Compound; Space group; Case; Method; Remark; Result
CuBi; R-3m; lattice parameters set to CuIn values; r²SCAN; -; "mean nearest-neighbor separation 2.767 Å; average distance from the Bi site to its 12 nearest neighbors 2.950 Å"
Ta4CN; P31m; +1% biaxial strain in the (0001) plane, other dimensions held; GGA-PBEsol; -; theoretical band gap 0.00 eV
Ta3NbCN3; Cm; -; LDA; doubtful: it includes the strain energy of another functional's geometry; E_form -0.80 eV per atom
ordered InGa0.5Al0.5O3; R3; -; PBE+D3; -; electron effective mass 0.21 mₑ
ordered Si0.5Ge0.5; P3m1; -; LDA; -; "second-order elastic constant C33 188.0 GPa; second-order elastic constant C44 48.13 GPa"
NaFeHf2O6; Amm2; -; HSE; not the ground state; maximum atom-resolved spin moment 4.133 μ_B
TiCrNb2N4; P3m1; at p = 2.5 GPa; LDA; -; "average DOS within approximately ±0.2 eV of the Fermi level 0.538 states/eV per atom; spin polarization near the Fermi level -4.78 %; maximum atom-resolved spin moment 1.479 μ_B"
α-LiBi; -; uniaxial strain ∥ [100]: +1.6%; GGA-PBEsol; doubtful: the k-mesh, or the interpolation on it, may be too coarse; atomic volume 23.0 Å³ per atom